First-principles data

* bare TiN(100) surface, reaction [C6H6N]* + ZrCp(NMe2)3 → NMe2* + [C6H6N]Zr(C5H5)(NMe2)2 (ZrCp(NMe2)3 = (cyclopentadienyl)tris(dimethylamido)zirconium) at a full inhibitor layer of aniline (bound by aniline → C6H6N* + ½ H2; 4.5 per nm²), lateral cell area: 1.78 nm²: rev-vdW-DF2//r2SCAN+rVV10 (remark: not checked against measurements; from a constrained structure, not a true saddle; its electronic state is in doubt) activation barrier from the adsorbed state 5.86 eV
* hydroxylated m-ZrO2(-111) with 4.5 bridging OH/nm², H2O adsorbed on a full inhibitor layer of ethanol (bound by EtOH + OH* → C2H5O* + H2O; 4.5 per nm²), lateral cell area: 1.33 nm²: transition-state theory on rev-vdW-DF2//r2SCAN+rVV10 (remark: r2SCAN+rVV10 missed its lab check on layers' densities and losses) Arrhenius activation energy of molecular desorption at 250 °C 1.02 eV, log10(k_des/s⁻¹) for molecular desorption at 150 °C 4.8, log10(k_des/s⁻¹) for molecular desorption at 250 °C 7.1, log10(k_des/s⁻¹) for molecular desorption at 350 °C 8.7, log10(k_des/s⁻¹) for molecular desorption at 450 °C 9.8
* SiO2(101) (α-cristobalite, NH2 coverage 4.9 nm⁻²), reaction N-H* + Hf(MeCp)2Me(OMe) → N-Hf(MeCp)2Me* + MeOH (Hf(MeCp)2Me(OMe) = methoxo(methyl)bis(methylcyclopentadienyl)hafnium), 1.63 nm² surface unit cell, gas-phase pressure of 10 Pa: transition-state theory on r2SCAN+rVV10 (remark: this method missed its lab check on sticking probabilities; the slab has a lower form; the surface is metastable, as it has a lower form) log10 of the net turnover frequency in s⁻¹ at 150 °C, neglecting competing reactions -8.3, log10 of the net turnover frequency in s⁻¹ at 250 °C, neglecting competing reactions -7.5, log10 of the net turnover frequency in s⁻¹ at 350 °C, neglecting competing reactions -7.1, log10 of the net turnover frequency in s⁻¹ at 450 °C, neglecting competing reactions -6.7
* bare Co(0001) slab, reaction [C6H5N]H* + CoCp(CO)2 → [C6H5N]Co(CO)2* + CpH (CoCp(CO)2 = dicarbonyl(cyclopentadienyl)cobalt) at a full inhibitor layer of aniline (bound by aniline → C6H6N* + ½ H2; 2.0 per nm²), less one molecule per cell,, 1.47 nm² surface unit cell, gas-phase pressure of 10 Pa: transition-state theory on optB88-vdW//r2SCAN+rVV10 (remark: not checked against measurements; a structure isn't fully relaxed; other bonds change too; the product can fall back, so it assumes a further step that takes 1 s; with estimated vibrations) log10 of the net turnover frequency in s⁻¹ at 150 °C, neglecting competing reactions -3.2, log10 of the net turnover frequency in s⁻¹ at 250 °C, neglecting competing reactions -0.3, log10 of the net turnover frequency in s⁻¹ at 350 °C, neglecting competing reactions 2.5
* bare Mo(110), reaction C12H28NSi* → CH2* + C11H26NSi* at a full inhibitor layer of (dimethylamino)dimethyl(octyl)silane (bound by SiMe2(nOct)(NMe2) → SiC12H28N* + ½ H2; 2.6 per nm²), 1.54 nm² cell: r2SCAN+rVV10 (remark: this method missed its lab check on layers' densities and losses; the products may lie far above their lowest places) ΔE_rxn to the adsorbed products 0.23 eV
* bare W(110) slab, reaction MoO2Br2 → MoO2Br2* (between the inhibitors) at a full inhibitor layer of butanethiol (bound by BuSH → C4H9S* + ½ H2; 6.1 per nm²), less one molecule per cell,, 1.48 nm² surface unit cell, gas-phase pressure of 10 Pa: transition-state theory on optB88-vdW//r2SCAN+rVV10 (remark: not checked against measurements; from a constrained structure, not a true saddle; other bonds change too; the adsorbed precursor is ionized, so this holds only at about one per cell; the inhibitors move aside, over an unknown barrier; the reference layer relaxed to a lower form; the top may be a constrained point on the way into the layer; with estimated vibrations) log10 of the net turnover frequency in s⁻¹ at 250 °C, neglecting competing reactions 1.7, log10 of the net turnover frequency in s⁻¹ at 400 °C, neglecting competing reactions 1.1, log10 of the net turnover frequency in s⁻¹ at 550 °C, neglecting competing reactions 0.7
* bare Cu(111) slab, tetrakis(dimethylamido)hafnium adsorbed on a full inhibitor layer of isopropanol (bound by iPrOH → C3H7O* + ½ H2; 3.4 per nm²), less one molecule per cell,, lateral cell area: 1.48 nm²: transition-state theory on optB88-vdW//r2SCAN+rVV10 (remark: not checked against measurements; with estimated vibrations) Arrhenius activation energy of molecular desorption at 250 °C 1.02 eV, log10(k_des/s⁻¹) for molecular desorption at 150 °C 6.9, log10(k_des/s⁻¹) for molecular desorption at 250 °C 9.3, log10(k_des/s⁻¹) for molecular desorption at 350 °C 10.8
* hydroxyl-covered wurtzite ZnO(0001) (bridging OH coverage 5.6 nm⁻²), reaction SiMe3(NMe2) → SiMe3* + NMe2* (SiMe3(NMe2) = (dimethylamino)trimethylsilane), 1.08 nm² surface unit cell, gas-phase pressure of 10 Pa: transition-state theory on HSE06-D3(BJ)//r2SCAN+rVV10 (remark: r2SCAN+rVV10 missed its lab check on sticking probabilities; a lower path may exist; an unconfirmed saddle; includes a rearrangement of the surface; other bonds change too; the polar slab has an unscreened field; the product can fall back, so it assumes a further step that takes 1 s; the saddle may be that of another motion; with estimated vibrations) log10 of the net turnover frequency in s⁻¹ at 150 °C, neglecting competing reactions -0.3, log10 of the net turnover frequency in s⁻¹ at 250 °C, neglecting competing reactions -0.9, log10 of the net turnover frequency in s⁻¹ at 350 °C, neglecting competing reactions -1.3
* amorphous HfO2 (6.7 OH·nm⁻²) following chemisorption of Mo(cht)(CO)3 as Mo(cht)(CO)2* + CO, reaction Mo(cht)(CO)2* + H2 → Mo(cht)(CO)(H2)* + CO (with further changes of bonds), lateral cell area: 1.19 nm²: HSE06-D3(BJ)//r2SCAN+rVV10 (remark: not checked against measurements; one patch of a glass that a learned potential made; other bonds change too; the precursor's own reaction is doubtful; the reference surface relaxed to a lower form; the surface rearranged as it relaxed) reaction energy from the separated reactants to the separated products 1.30 eV, energy of desorption of the volatile product 0.02 eV
* amorphous Si3N4 with 4.3 NH2 and 4.3 NH per 100 Å² of surface, reaction [C2H4S2]H* + Hf(NMe2)4 → [C2H4S2]Hf(NMe2)3* + HNMe2 (Hf(NMe2)4 = tetrakis(dimethylamido)hafnium) at a full inhibitor layer of 1,2-ethanedithiol (bound by ethanedithiol + NH2* → C2H5S2* + NH3; 3.4 per nm²), lateral cell area: 1.16 nm²: ωB97M-V//r2SCAN+rVV10 (remark: not checked against measurements; its edge-sharing tetrahedra may be unusually reactive; one patch of a glass that a learned potential made; the reference layer relaxed to a lower form; the slab has a lower form; the top may be a constrained point on the way into the layer) TS energy relative to separated reactants -0.65 eV, activation barrier from the adsorbed state 0.25 eV
* amorphous WO3 with 4.1 OH per nm² (a model of tungsten's native oxide), carrying the product of O-H* + Mo(cht)(CO)3 → O-Mo(CO)3(cht·H)*, reaction Mo(CO)3(cht·H)* + H2 → MoH(CO)3(cht·H)* + H* (with that H on an atom that held the fragment), 1.46 nm² surface unit cell, gas-phase pressure of 10 Pa: transition-state theory on rev-vdW-DF2//r2SCAN+rVV10 (remark: not checked against measurements; a by-product's leaving isn't counted; a lower path may exist; a product has no bond to the surface, and might desorb; an unconfirmed saddle; one patch of a glass that a learned potential made; other bonds change too; the precursor's own reaction is doubtful; the product can fall back, so it assumes a further step that takes 1 s; with estimated vibrations) log10 of the net turnover frequency in s⁻¹ at 150 °C, neglecting competing reactions -13.1, log10 of the net turnover frequency in s⁻¹ at 250 °C, neglecting competing reactions -12.8, log10 of the net turnover frequency in s⁻¹ at 350 °C, neglecting competing reactions -12.6, log10 of the net turnover frequency in s⁻¹ at 450 °C, neglecting competing reactions -12.5
* amorphous Al2O3 with 7.2×10¹⁴ OH/cm², reaction O-H* + MoO2Cl2 → O-MoO2Cl* + HCl at a full inhibitor layer of octylphosphonic acid (bound by OctPO3H2 → OctPO3H2*; 4.5 per nm²), 1.11 nm² surface unit cell, gas-phase pressure of 10 Pa: transition-state theory on optB88-vdW//r2SCAN+rVV10 (remark: not checked against measurements; an unconfirmed saddle; one patch of a glass that a learned potential made; the reference layer relaxed to a lower form; the slab has a lower form; with estimated vibrations) log10 of the rate constant from the adsorbed state in s⁻¹ at 400 °C -5.6
* wurtzite CoO(0001) with 5.7 bridging OH per nm² (a model of cobalt's native oxide), tricarbonyl(trimethylenemethane)ruthenium adsorbed on a full inhibitor layer of butanethiol (bound by BuSH + OH* → C4H9S* + H2O; 5.7 per nm²), less one molecule per cell,, 1.40 nm² cell: transition-state theory on optB88-vdW//r2SCAN+rVV10 (remark: not checked against measurements; this method nearly closes the oxide's gap; with estimated vibrations) log10(k_des/s⁻¹) for molecular desorption at 150 °C 11.1, log10(k_des/s⁻¹) for molecular desorption at 250 °C 12.3
* bare C54 TiSi2(001) surface, reaction Hf(NMe2)4 → Hf(NMe2)3* + NMe2* (Hf(NMe2)4 = tetrakis(dimethylamido)hafnium) at a full inhibitor layer of ethanol (bound by EtOH → C2H5O* + H*; 5.1 per nm²), less one molecule per cell,, lateral cell area: 1.57 nm²: r2SCAN+rVV10 (remark: not checked against measurements; the slab has a lower form) final-state energy with products adsorbed, relative to reactants at infinite separation 0.38 eV
* bare Ru(0001) slab, reaction Ru(tmm)(CO)3 → C7H5O3Ru* + H* (by C-H scission; Ru(tmm)(CO)3 = tricarbonyl(trimethylenemethane)ruthenium) at a full inhibitor layer of FC6H4NH2 (bound by FC6H4NH2 → C6H5NF* + ½ H2; 2.5 per nm²), less one molecule per cell,, 1.57 nm² surface unit cell, gas-phase pressure of 10 Pa: transition-state theory on rev-vdW-DF2//r2SCAN+rVV10 (remark: not checked against measurements; from a constrained structure, not a true saddle; the rate leaves out the wait in a deeper state, so may be far too fast; the top may be a constrained point on the way into the layer; with estimated vibrations) log10 of the rate constant from the adsorbed state in s⁻¹ at 250 °C 7.4
* bare TiC(100), reaction Hf(NEtMe)4 → Hf(NEtMe)3* + NEtMe* (Hf(NEtMe)4 = tetrakis(ethylmethylamido)hafnium), 1.21 nm² cell, gas at 10 Pa: transition-state theory on optB88-vdW//r2SCAN+rVV10 (remark: r2SCAN+rVV10 missed its lab check on sticking probabilities; a higher saddle may lie on the way; crowded by its periodic images; the product can fall back, so it assumes a further step that takes 1 s) log10 of the net turnover frequency in s⁻¹ at 150 °C, neglecting competing reactions 0.3, log10 of the net turnover frequency in s⁻¹ at 250 °C, neglecting competing reactions 0.7, log10 of the net turnover frequency in s⁻¹ at 350 °C, neglecting competing reactions -1.1, log10 of the net turnover frequency in s⁻¹ at 450 °C, neglecting competing reactions -3.4
* bare cubic TaN(100), distorted, reaction Ru(EtCp)(NC4H4) → Ru(EtCp)* + NC4H4* (Ru(EtCp)(NC4H4) = (ethylcyclopentadienyl)(pyrrolyl)ruthenium), 1.54 nm² cell: r2SCAN+rVV10 (remark: this method missed its lab check on barriers; a higher saddle may lie on the way; a structure isn't fully relaxed; the adsorbed molecule has a nearly broken bond; the ideal slab's distortion is peculiar to this cell) activation barrier from the adsorbed state 0.33 eV
* a-MoO3 with 4.1 OH/nm² (Mo native oxide model), bis(ethylcyclopentadienyl)ruthenium adsorbed on a full inhibitor layer of (dimethylamino)trimethylsilane (bound by SiMe3(NMe2) + H* → SiC3H9* + C2H7N; 2.7 per nm²), less one molecule per cell,, lateral cell area: 1.46 nm²: HSE06-D3(BJ)//r2SCAN+rVV10 (remark: not checked against measurements; one patch of a glass that a learned potential made) molecular adsorption energy (negative if bound) -1.09 eV
* Si0.5Ge0.5(100)-(2×1), with one H on each dimer atom, reaction Ge-H* + Si3H8 → Ge-SiH(SiH3)2* + H2, 1.22 nm² cell, gas at 10 Pa: transition-state theory on HSE06-D3(BJ)//r2SCAN+rVV10 (remark: not checked against measurements; one random arrangement of the alloy) Arrhenius desorption energy E_des of the gaseous product, T = 250 °C 0.00 eV, base-10 logarithm of the product desorption rate constant in s⁻¹ at 250 °C 12.2
* OH-covered Cu2O(100) (5.6 bridging OH per nm²), a model for native Cu oxide, reaction O-H* + MoO2(acac)2 → O-MoO(OH)(acac)2* (MoO2(acac)2 = bis(acetylacetonato)dioxomolybdenum), 1.43 nm² surface unit cell, gas-phase pressure of 10 Pa: transition-state theory on optB88-vdW//r2SCAN+rVV10 (remark: r2SCAN+rVV10 missed its lab check on sticking probabilities; a higher saddle may lie on the way; an unconfirmed saddle; crowded by its periodic images; from a constrained structure, not a true saddle; with estimated vibrations) log10 of the rate constant from the adsorbed state in s⁻¹ at 250 °C 2.6
* amorphous TiO2 with 4.1×10¹⁴ OH/cm², reaction Ru(acac)2(CO)2 → Ru(acac)2(CO)* + CO (Ru(acac)2(CO)2 = bis(acetylacetonato)dicarbonylruthenium), 1.46 nm² surface unit cell, gas-phase pressure of 10 Pa: transition-state theory on rev-vdW-DF2//r2SCAN+rVV10 (remark: this method missed its lab check on sticking probabilities; a lower, reacted state exists; one patch of a glass that a learned potential made; with estimated vibrations) log10 of the net turnover frequency in s⁻¹ at 150 °C, neglecting competing reactions -11.9, log10 of the net turnover frequency in s⁻¹ at 250 °C, neglecting competing reactions -10.2, log10 of the net turnover frequency in s⁻¹ at 350 °C, neglecting competing reactions -9.1, log10 of the net turnover frequency in s⁻¹ at 450 °C, neglecting competing reactions -8.2
* GaN(0001), with OH on three in four of the top Ga atoms and H2O on the rest, reaction O-H* + Hf(NMe2)4 → O-Hf(NMe2)3* + HNMe2 (with further changes of bonds; Hf(NMe2)4 = tetrakis(dimethylamido)hafnium), 1.05 nm² cell, gas at 10 Pa: transition-state theory on rev-vdW-DF2//r2SCAN+rVV10 (remark: this method missed its lab check on sticking probabilities; a lower path may exist; a lower, reacted state exists; other bonds change too; the polar slab has an unscreened field; the slab has a lower form) log kb (base 10, backward reaction, s⁻¹) at 250 °C 0.7